r2SCAN+rVV10 predicts that an isolated V adatom on H-terminated 4H-SiC(0001) (one H per topmost Si) has a shortest adatom–H bond length at the global-minimum site of 1.92 Å, a height above the topmost atom of the clean surface at the most stable adsorption site of 0.26 Å, a QTAIM (Bader) charge at the minimum-energy site of 0.63 e and an absolute value of the Hirshfeld-projected spin moment on the adatom, most stable site of 3.70 μB.